DFT results

With rev-vdW-DF2, we obtain for an ordered monolayer of the carboxylic acid C7H5F9O2 (R-COOH → RCOO* + ½ H2, R = 1H,1H,2H,2H-perfluorohexyl) on bare Ta(110) (2.61 molecules per nm², 1 per cell) (remark: not checked against measurements) a substrate work function before coating of 5.02 eV.

With HSE06 ΔSCF, we obtain for an O atom (bonded to 2 Ga at 1.85 to 1.86 Å and 1 In at 2.20 Å; 2.5 Å from the defect's centre; 2.4 Å into the amorphous InGaZnO4 from the interface) at an O vacancy with 2 N in place of 2 O beside it (charge +2; 1.1 Å into the amorphous InGaZnO4 from the interface) in a stack of a-SiO2 on a-InGaZnO4 (remark: atoms' shifts narrowly missed their lab check; one small model of the interface; includes a wider rearrangement of the stack; an unsure alignment) a defect-induced shift in the O 1s binding energy of the same atom of 0.74 eV.

Calculations on an N atom (bonded to 2 N, and to Zr of the surface) of intact adsorbed benzotriazole on clean monoclinic ZrO2(-111) surface (adsorption density 0.75 nm⁻²) with r2SCAN+rVV10 yield a N-N bond length (min) of 1.31 Å, a largest bond length d(N–N) of 1.32 Å, a r(N_ads–Zr_surf) of 2.59 Å and a vertical distance above the highest heavy atom of the adsorbate-free surface of 1.0 Å.

With r2SCAN, we obtain for an In atom (bonded to 6 O; 3.91 Å from the defect) at an O vacancy holding one H (charge +1; as H on metal; the missing O was bonded to 2 In and 1 Ga; nearest metals Ga at 1.9 Å, In at 2.7 Å, Ga at 3.0 Å, Ga at 3.2 Å and In at 3.2 Å) in amorphous oxide of In and Ga in the atomic ratio 1:2 (remark: such values missed their lab check, which had only other elements; a learned potential made the glass) a nuclear quadrupole interaction constant C_Q(¹¹⁵In) of -183 MHz and an EFG tensor asymmetry of 0.24.

Calculations on a suspended (101)-oriented film, 1.12 nm in thickness, of CuAl2 [No. 140] (conduction along [1-1-1] at 300 K, slab of 18 atomic layers cleaved to leave Al 0.34 Å above the underlying Cu plane on each face, ordered array of 4.3 N adatoms per nm² on the upper face) with r2SCAN (remark: not checked against measurements; partly reconstructed from the ideal cut) yield a width-normalized ballistic conductance of 6.14 G₀/nm, a specific ballistic conductance Gb/A of 0.424 ×10¹⁵ S/m², a (G_bal/A)/(G_bal/A)_bulk of 0.443 and a conductivity normalised by its bulk value at the same constant τ of 0.261.

With r2SCAN+rVV10, we obtain for the etch reaction Ni(s) + 3 CO(g) → Ni(CO)3(g) of bulk Ni [Fm-3m] (remark: not checked against measurements) a total reaction energy per atom removed of -1.45 eV.

With HSE06 on r2SCAN geometries, we obtain for an O atom (bonded to 1 In, 1 Ga and 1 Zn; 2.93 Å from the defect) at an O vacancy holding one H (charge +1; as H on metal; the missing O was bonded to 2 Ga and 1 Zn; nearest metals Ga at 1.8 Å, Ga at 1.8 Å, Zn at 2.6 Å, Zn at 3.2 Å and Ga at 3.4 Å) in amorphous phase of In-Ga-Zn-O with 1:3:6 cation stoichiometry (remark: such values missed their lab check; a learned potential made the glass) a C_Q(¹⁷O) of 4.93 MHz.

With rev-vdW-DF2 with HSE06 band edges, we obtain for P on F's site in CaF2 [Fm-3m] (with the pure elements as reservoirs) (remark: not checked against measurements) a thermodynamically stable charge state at EF = E_VBM + Eg/2 of 2 e.

Calculations on a vacancy on the Si site with added H near the Si3N4/Si(001) interface (Si side of interface 1, d = 1.2 Å) with r2SCAN (remark: one site in one model; this method missed its lab check) yield a d(N-H), q = -1 of 1.013 Å, a N-H stretch harmonic vibrational frequency in the -1 charge state of 3479 cm-1, an anharmonic N–H stretching frequency, charge state -1 of 3301 cm-1, a N-D stretch frequency in the harmonic approximation, charge state -1 of 2542 cm-1 and an anharmonic N-D stretching frequency, charge state -1 of 2447 cm-1.

With r2SCAN, we obtain for In on Zn's site next to Na on Zn's site in wurtzite ZnO [P63mc] (charge 0, Cs symmetry) a mean Na–O distance (defect Na to 4 O neighbours) of 2.173 Å and a total magnetic moment (spin contribution) of 0 μ_B.

Calculations on a surface Mg atom (bonded to 4 O, and to 2 F of the adsorbate; level with the adsorbate-free surface's top heavy atom; one of 2 alike) beside reacted hexafluorobutadiene (split into C4F5 (on Mg and O) and F (on Mg)) on bare MgO(100) (coverage 0.71 per nm²) with PBEsol ΔSCF on r2SCAN+rVV10 geometries (remark: its lab check passed, but had no case like this; other products may be lower) yield a Mg 2p3/2 binding energy shift relative to the substrate peak of 1.05 eV.

Calculations on SiH3N(CH3)2 adsorbed on Ni/Si-terminated NiSi(010) (axes b < a < c) with rev-vdW-DF2 (remark: some starts fell apart, so it may be short-lived) yield a ΔE_ZPE,ads of 0 eV, a sum of net atomic Bader charges over the adsorbate of -0.50 e, a work function change upon adsorption at one adsorbate per 1.16 nm² of -0.71 eV and a harmonic ν_max of the adsorbate of 2996 cm-1.